Simulation summary

| Compound | Symmetry | System | Functional | Remark | Result |
|---|---|---|---|---|---|
| NaLiSrSiO4 | I-4 | -3% biaxial strain in the (001) plane, other dimensions held | r2SCAN | without LO-TO splitting | highest zone-center phonon 914 cm-1 |
| SnZrHfTe6 | P3m1 | - | HSE12s+SOC | - | calculated band gap 0.00 eV |